First-principles data

Compound  Space group  Case  Theory  Remark  Result
MnFe3Co4  Cm, monoclinic  -  DFT-PBEsol  -  E_f 0.06 eV atom⁻¹
In2B5AlN8  P3m1  +2% biaxial strain in the (0001) plane  DFT-PBE  -  DOS within ~0.4 eV of EF 0.042 states/eV per atom; strain energy 8.634 meV/atom; ⟨σ∥⟩ (tension positive) 8.147 GPa
Au5In  Pmm2, orthorhombic  -  DFT-PBE  doubtful: it includes the strain energy of another functional's geometry  E_f 0.00 eV atom⁻¹
AuBi3  P4/mmm, tetragonal  -  DFT-PBEsol  -  volume per atom 30.1 Å^3/atom